Simulation summary

## reaction HI* → H* + I* on Ru(0001) precovered with 2.9 tmm per nm², 1.02 nm² cell, tmm: trimethylenemethane
harmonic transition-state theory on rev-vdW-DF2 results
remark: this method missed its lab check on clean surfaces' barriers; any barrier to entering the layer is left out
log10 of the reactive sticking coefficient at 300 °C, neglecting site blocking by the layer: -2.3